Q: What does PET-OMat-S (machine-learned potential) give for a neutral S self-interstitial in La2S3 (space group C2/m) (30-atom simulation cell, La-rich chemical potentials)?
A: The E_f is 3.80 eV.

Q: What does MACE-MPA-0 (machine-learned potential) give for Ni5Pd2Pt (space group Cmmm)?
A: The volume is 12.8 Å3/atom.

Task: estimate the r2SCAN meta-GGA result for FeO6RuSr (space group P312) (remark: doubtful: the gap is so narrow that the bands may be inverted).
Answer: hole effective mass (harmonic mean over directions) 3.164 m_e

Q: What does EV93 give for the (010) surface of Cr5Fe3 (space group Cmmm) (9.9 Å film) (remark: doubtful)?
A: The computed band gap is 0.00 eV.

Q: What does HSE06 hybrid DFT give for the (1 0 1) facet of GaSb2Ti5 (space group I4/mcm) (film thickness 9.2 Å)?
A: The workfunction is 3.79 eV.

Task: estimate the HSE06 hybrid DFT result for the (1 0 0) facet of AsIn5P2Sb2 (space group Imm2) (film thickness 6.5 Å).
Answer: electron affinity χ 4.29 eV

Task: estimate the DFT-LDA result for the (0 1 0) facet of Ba2In (space group Pnma) (film thickness 8.8 Å).
Answer: density of electronic states g(E) within roughly 0.2 eV on either side of the Fermi level 1.208 states/eV per atom

Q: What does HSE06 hybrid DFT give for Cu2Si4TiZr (space group P4mm)?
A: The density of electronic states g(E) within roughly 0.4 eV on either side of the Fermi level is 0.328 states/eV per atom.

Task: estimate the r2SCAN meta-GGA result for V4W4Sn (space group Imm2).
Answer: computed band gap 0.00 eV

Task: estimate the BEEF-vdW result for Se4SnV (space group P2/m).
Answer: net spin moment 0.15 μ_B/atom

Task: estimate the PET-OMAD-S (machine-learned potential) result for MgSe4Te2Zn5 (space group P31m).
Answer: ΔE_f -0.66 eV per atom

Q: What does r2SCAN meta-GGA give for the (1 0 0) facet of GdKNaO5Ta (space group P4/nmm) (film thickness 5.6 Å)?
A: The electron affinity χ is 1.75 eV.

Q: What does HSE06 hybrid DFT give for Sr2PtH6 (space group Cmce)?
A: The computed largest spacing between adjacent energy levels near the Fermi level is 2.092 eV and the computed HOMO-LUMO energy gap ΔE_HL is 2.092 eV.

Task: estimate the HSE06 hybrid DFT result for CoF6K2 (space group Fm-3m) (remark: doubtful: the run may have ended in a false, metastable or unconverged electronic or spin state).
Answer: largest on-site spin moment 1.006 Bohr magnetons

Task: estimate the r2SCAN meta-GGA result for the (0 0 1) facet of Pt2Rh5 (space group I4/mmm) (film thickness 13.4 Å).
Answer: density of electronic states g(E) within roughly 0.2 eV on either side of the Fermi level 1.291 states/eV per atom

Q: What does r²SCAN+D3(BJ) give for a free-standing 2D crystal of AsNi2Se2 (space group P63/mmc) (2-layer stack)?
A: The computed band gap is 0.00 eV.

Q: What does rVV10 give for AlPSSi (space group P3m1)?
A: The volume is 21.7 Å3/atom.

Q: What does N12 give for Al2Ni3Ta (space group P4/mmm)?
A: The density of electronic states g(E) within roughly 0.4 eV on either side of the Fermi level is 0.636 states/eV per atom.

Task: estimate the r2SCAN meta-GGA result for a neutral vacant C site (site 3 of 3) in C4OZr8 (space group P-4m2) (26 atoms per supercell, pure elements as reference).
Answer: E_f 2.76 eV

Q: What does Stillinger-Weber (force field) give for Hg2SSe (space group R3m)?
A: The volume is 26.6 Å3/atom.

Q: What does GGA-PBEsol give for a neutral vacant Ge site in GeNi3Si2 (space group P21/m) (24 atoms per supercell, pure elements as reference)?
A: The E_f is 1.25 eV.

Task: estimate the r2SCAN meta-GGA result for a neutral vacant Cu site in CuPd6Pt (space group Fm-3m) (32 atoms per supercell, pure elements as reference) (remark: doubtful).
Answer: E_f 1.16 eV

Q: What does optB88-vdW give for N2TaW (space group Cmc21)?
A: The density of electronic states g(E) within roughly 0.4 eV on either side of the Fermi level is 0.404 states/eV per atom.

Q: What does mBEEF give for a neutral vacant Sc site (site 1 of 2) in AuGaSc (space group P-6m2) (periodic cell with 36 atoms) (remark: doubtful)?
A: The density of electronic states g(E) within roughly 0.4 eV on either side of the Fermi level is 0.441 states/eV per atom.

Q: What does r²SCAN+D3(BJ) give for the (1 1 1) facet of CLa6Sb2 (space group Fm-3m) (film thickness 11.5 Å)?
A: The workfunction is 2.82 eV.

Q: What does GGA-PBEsol give for the (1 0 0) facet of Sc2Zn (space group I4/mmm) (film thickness 9.8 Å)?
A: The workfunction is 3.34 eV.

Task: estimate the PBEsol+DMFT result for InTiO2 (space group C2/m).
Answer: max. long-lived d moment (PM state) 0.645 Bohr magnetons, max. instantaneous d moment 1.567 Bohr magnetons and ratio of the quasiparticle effective mass to the band mass 1.764

Q: What does r²SCAN+rVV10 give for the (0 1 0) facet of Ca2CuNiSn4 (space group Amm2) (film thickness 6.5 Å) (remark: doubtful: the cell's symmetry or starting geometry may have kept it from a lower structure)?
A: The E_surf is 0.95 J/m^2.

Q: What does GW (G0W0@r²SCAN) give for Sc2V2As3PO16 (space group Cm)?
A: The computed band gap is 2.92 eV.

Q: What does r2SCAN meta-GGA give for a neutral vacant P site in a sheet of PS3Zn (periodic cell with 30 atoms)?
A: The net spin magnetisation per cell is 1 Bohr magnetons and the largest on-site spin moment is 0.184 Bohr magnetons.

Q: What does MS1 give for neutral antisite Ga on the In sublattice (site 1 of 2) in BGaIn2P4 (space group Pm) (32 atoms per supercell, pure elements as reference) (remark: doubtful: it includes the strain energy of another functional's geometry)?
A: The E_f is -0.67 eV.

Q: What does GGA-PBEsol give for BiLa6Sb3Te2 (space group P-1)?
A: The density of electronic states g(E) within roughly 0.4 eV on either side of the Fermi level is 0.387 states/eV per atom.